Simulation summary

We ran HSE on La2RhPdB2N2 (space group P-4m2) and found that its electronic density of states near the Fermi level (within about 0.2 eV) is 0.216 states/eV per atom, its GH is 78.03 GPa, its polycrystalline Young's modulus (Hill) is 202.1 GPa, its elastic constant C11 is 237.1 GPa, its elastic constant C12 is 119.0 GPa and its elastic constant C13 is 118.7 GPa. When Ti2TaIr (space group Ama2) is calculated with GGA-PBEsol, the electronic density of states near the Fermi level (within about 0.2 eV) is 0.997 states/eV per atom. When YFe2S6 (space group P-31m) is calculated with optB88-vdW+U+SOC, the electronic density of states near the Fermi level (within about 0.2 eV) is 0.673 states/eV per atom, the largest on-site spin moment is 3.072 Bohr magnetons and the maximum magnitude of the site-projected orbital moment is 0.168 Bohr magnetons. When CaPdSb (space group P63/mmc) (in the unit cell of SrPdSb) is calculated with GGA-PBEsol, the electronic density of states near the Fermi level (within about 0.2 eV) is 0.826 states/eV per atom. We ran GGA-PBEsol on Ir5CoAl4 (space group P4/mmm) (-0.5% biaxial strain in the (001) plane) and found that its electronic density of states near the Fermi level (within about 0.2 eV) is 0.513 states/eV per atom, its spin polarisation near the Fermi level is -58.32 %, its largest on-site spin moment is 1.979 Bohr magnetons, its MAE (positive for easy axis) is 0.250 meV/atom, its MAE density (easy axis if positive) is 3.038 MJ/m³ and its orbital magnetic moment of the most magnetic element is 0.025 Bohr magnetons. We ran optB86b-vdW on Mn5Fe (space group Amm2) and found that its electronic density of states near the Fermi level (within about 0.2 eV) is 1.276 states/eV per atom. When Ta5WMn4 (space group P4/mmm) (at 6 GPa) is calculated with optB88-vdW, the electronic density of states near the Fermi level (within about 0.2 eV) is 0.525 states/eV per atom. When CdGeBi2 (space group I-42d) (in the unit cell of HgGeBi2) is calculated with DFT-LDA, the electronic density of states near the Fermi level (within about 0.2 eV) is 0.122 states/eV per atom. When SrLaRu2Ge2 (space group P4mm) is calculated with HSE, the electronic density of states near the Fermi level (within about 0.2 eV) is 0.583 states/eV per atom. When TiSnTaS6 (space group R3) (+1.6% biaxial strain parallel to (0001), zero out-of-plane strain) is calculated with HSE06+D3(BJ), the electronic density of states near the Fermi level (within about 0.2 eV) is 0.154 states/eV per atom, the strain energy is 5.623 meV/atom and the mean biaxial stress (tension positive) is 2.701 GPa. We ran DFT-LDA on titanium monosilicide (TiSi) (space group Cmmm) and found that its electronic density of states near the Fermi level (within about 0.2 eV) is 0.550 states/eV per atom and its mean magnitude of the group velocity on the Fermi surface is 4.536 10⁵ m/s. We ran HSE on orthorhombic UB2C and found that its electronic density of states near the Fermi level (within about 0.2 eV) is 0.632 states/eV per atom.